Calculated properties

compound, symmetry, system, method, Bader charge of Na in the lowest-energy configuration [e], "m_Na, lowest-energy state [Bohr magnetons]", ΔV_rel (ground state) [Å3], shortest Na–Au interatomic distance in the most stable configuration [Å]
Au, Fm-3m, "sodium diffusing by the vacancy mechanism, on Au's site, paired with a vacancy of Au", DFT-r2SCAN, 0.80, 0, -5.6, 2.91